crystal & system & method & remark & result \\
\hline
hydroxylated α-Al2O3(0001) slab bearing 15.3 bridging OH per square nanometer of surface & band of the O-H stretch of weakly hydrogen-bonded OH bonded to two Al (one mode per cell) at the reacting site after the step O-H* + HfI4 → O-HfI3* + HI, in-plane cell area of 1.4 nm² & PBEsol & not checked against measurements; the product may have lower forms & per-cell infrared absorption intensity for light polarized normal to the surface 95 km/mol \\
clean Si0.25Ge0.75(001)-2×1 & band of the twist of SiH2 bonded to two Si (mixed with the wag of SiH2 bonded to two Si; rock of SiH3 bonded to Si; one mode per cell) at the reacting site after the step Si2H6(g) → Si2H5* + H* (at the two atoms of one dimer (bare Si and bare Si)), in-plane cell area of 2.5 nm² & rev-vdW-DF2 & not checked against measurements; the product may have lower forms & per-cell infrared absorption intensity for light polarized normal to the surface 2.1 km/mol \\
bare Si(001)-2×1 & band of the symmetric Si-H stretch of SiH2 bonded to two Ge (one mode per cell) at the reacting site after the step SiH2(g) → SiH2* (at the two atoms of one dimer (bare Ge and bare Ge)), in-plane cell area of 2.4 nm² & PBEsol & not checked against measurements; the product may have lower forms; rough, from few k-points & integrated IR absorption intensity per cell, summed over both in-plane polarisations 0.3 km/mol \\
hydroxylated monoclinic HfO2(-111) slab carrying 2.3 bridging and 2.3 terminal OH groups per square nanometer & band of the bend of OH bonded to Hf (one mode per cell) at the reacting site before the step OH* + EtSH → SEt* + H2O, in-plane cell area of 1.3 nm² & rev-vdW-DF2 & not checked against measurements & per-cell infrared absorption intensity for light polarized normal to the surface 23 km/mol \\
α-cristobalite SiO2(101) with 4.9 single silanols per nm² & band of the rock of CH2 bonded to C and Si (mixed with the antisymmetric Si-O stretch of O bonded to C and Si; the higher in wavenumber of 2 such; one mode per cell) at the reacting site after the step O-H* + Si(nPr)(OMe)3 → O-Si(nPr)(OMe)2* + MeOH, 1.6 nm² cell & rev-vdW-DF2 & not checked against measurements; the product may have lower forms & per-cell infrared absorption intensity for light polarized normal to the surface 0.5 km/mol \\
H-saturated Ge(100)-2×1 (two H per dimer, one on each Ge) & band of the Ge-H stretch of GeH bonded to three Ge (one mode per cell) at the reacting site before the step Ge-H* + SiMe3(NMe2) → Ge-SiMe3* + HNMe2, in-plane cell area of 1.3 nm² & rev-vdW-DF2 & not checked against measurements & per-cell infrared absorption intensity for light polarized normal to the surface 24 km/mol \\
hydroxylated wz-ZnO(0001) with 5.6 OH per nm² in bridging positions & band of the skeletal bend at Mo bonded to Cl and four O (mixed with the Zn-O stretch of O bonded to Mo and Zn; the higher in wavenumber of 2 such; one mode per cell) at the reacting site after the step O-H* + MoO2Cl2 → O-MoO2Cl* + HCl, in-plane cell area of 1.1 nm² & rev-vdW-DF2 & not checked against measurements; the slab has an unscreened polarization field; the product may have lower forms & per-cell infrared absorption intensity for light polarized normal to the surface 0.8 km/mol \\
β-Si3N4(0001) with surface densities of 6.0 nm⁻² for NH2 and 6.0 nm⁻² for NH & band of the Si-C stretch of CH3 bonded to Si (mixed with the skeletal bend at Si bonded to C and three N; the higher in wavenumber of 2 such; one mode per cell) at the reacting site after the step N-H* + SiMe2(NMe2)2 → N-SiMe(NMe2)2* + CH4, in-plane cell area of 1.5 nm² & PBEsol & not checked against measurements; the product may have lower forms; rough, from few k-points & integrated IR absorption intensity per cell, summed over both in-plane polarisations 180 km/mol \\
fluorinated monoclinic ZrO2(-111), with 18.0 F per nm² & band of the antisymmetric Zr-F stretch of F bonded to three Zr (mixed with the Zr-F stretch of F bonded to two Zr; 3 modes per cell), in-plane cell area of 1.3 nm² & r²SCAN+rVV10 & not checked against measurements & per-cell infrared absorption intensity for light polarized normal to the surface 4.8 km/mol \\
clean Ru(0001) surface & band of the up-and-down vibration of H bonded to three Ru (one mode per cell) at the reacting site after the step NH3 → NH2* + H* (NH3 dissociates at a bond to H), in-plane cell area of 1.0 nm² & PBEsol & not checked against measurements; the product may have lower forms & per-cell infrared absorption intensity for light polarized normal to the surface 0.1 km/mol \\
AlN(10-10), with one NH2 on each top Al and one H on each top N & band of the rock of CH3 bonded to N (the highest in wavenumber of 3 such; 3 modes per cell) at the reacting site after the step N-H* + Hf(NMe2)4 → N-Hf(NMe2)3* + HNMe2, 0.9 nm² cell & PBEsol & not checked against measurements; the product may have lower forms & per-cell infrared absorption intensity for light polarized normal to the surface 14 km/mol \\
OH/H2O-terminated GaN(0001) (3:1 ratio, all surface Ga atoms capped) & band of the torsion of OH2 bonded to Ga (mixed with the torsion of OH bonded to Ga; the 3rd highest in wavenumber of 3 such; one mode per cell), in-plane cell area of 1.0 nm² & PBEsol & not checked against measurements; the slab has an unscreened polarization field; rough, from few k-points & integrated IR absorption intensity per cell, summed over both in-plane polarisations 120 km/mol \\
Si0.5Ge0.5(100), with OH on each dimer's Si and H on its Ge, on alternate sides of the row & band of the bend of OH bonded to Si (mixed with the motion of the slab's own bonds; Si-O stretch of OH bonded to Si; 3 modes per cell), in-plane cell area of 1.2 nm² & PBEsol & not checked against measurements; one random arrangement of the alloy; rough, from few k-points & integrated IR absorption intensity per cell, summed over both in-plane polarisations 340 km/mol \\